## skutterudite Ru4SrSb12, structure optimized with r2SCAN
LAK results
ballistic conductance per unit area across the (001) plane: 0.130 ×10¹⁵ S/m²
ballistic conductance per unit area across the (110) plane: 0.135 ×10¹⁵ S/m²
ballistic conductance per unit area across the (111) plane: 0.138 ×10¹⁵ S/m²

## rhombohedral In2Li3 (space group R-3m), structure optimized with r2SCAN
HSE06 hybrid DFT results
ballistic conductance per unit area across the (0001) plane: 0.371 ×10¹⁵ S/m²
ballistic conductance per unit area across the (10-10) plane: 0.462 ×10¹⁵ S/m²
ballistic conductance per unit area across the (11-20) plane: 0.463 ×10¹⁵ S/m²
ballistic conductance per unit area across the (10-11) plane: 0.444 ×10¹⁵ S/m²

## B2 rhodium aluminide, structure optimized with r2SCAN
r2SCAN + spin-orbit coupling results
ballistic conductance per unit area across the (001) plane: 0.465 ×10¹⁵ S/m²
ballistic conductance per unit area across the (110) plane: 0.411 ×10¹⁵ S/m²
ballistic conductance per unit area across the (111) plane: 0.418 ×10¹⁵ S/m²

## LaCuSi (space group P63/mmc), r2SCAN structure
LAK results
ballistic conductance per unit area across the (0001) plane: 0.110 ×10¹⁵ S/m²
ballistic conductance per unit area across the (10-10) plane: 0.206 ×10¹⁵ S/m²
ballistic conductance per unit area across the (11-20) plane: 0.206 ×10¹⁵ S/m²
ballistic conductance per unit area across the (10-11) plane: 0.197 ×10¹⁵ S/m²

## hexagonal InPdY (space group P-62m), structure optimized with r2SCAN
r2SCAN meta-GGA results
ballistic conductance per unit area across the (0001) plane: 0.592 ×10¹⁵ S/m²
ballistic conductance per unit area across the (10-10) plane: 0.341 ×10¹⁵ S/m²
ballistic conductance per unit area across the (11-20) plane: 0.343 ×10¹⁵ S/m²
ballistic conductance per unit area across the (10-11) plane: 0.585 ×10¹⁵ S/m²

## rhombohedral Pd4La3 (space group R-3), structure optimized with r2SCAN
LAK results
ballistic conductance per unit area across the (0001) plane: 0.388 ×10¹⁵ S/m²
ballistic conductance per unit area across the (10-10) plane: 0.253 ×10¹⁵ S/m²
ballistic conductance per unit area across the (11-20) plane: 0.254 ×10¹⁵ S/m²
ballistic conductance per unit area across the (10-11) plane: 0.365 ×10¹⁵ S/m²

## pyrite-type nickel diarsenide (space group Pa-3), structure optimized with r2SCAN
HSE06 hybrid DFT results
ballistic conductance per unit area across the (001) plane: 0.191 ×10¹⁵ S/m²
ballistic conductance per unit area across the (110) plane: 0.190 ×10¹⁵ S/m²
ballistic conductance per unit area across the (111) plane: 0.190 ×10¹⁵ S/m²

## ThCr2Si2-type Ir2YSi2, structure optimized with r2SCAN
r2SCAN meta-GGA results
ballistic conductance per unit area across the (001) plane: 0.544 ×10¹⁵ S/m²
ballistic conductance per unit area across the (100) plane: 0.388 ×10¹⁵ S/m²
ballistic conductance per unit area across the (110) plane: 0.371 ×10¹⁵ S/m²
ballistic conductance per unit area across the (101) plane: 0.417 ×10¹⁵ S/m²
ballistic conductance per unit area across the (111) plane: 0.397 ×10¹⁵ S/m²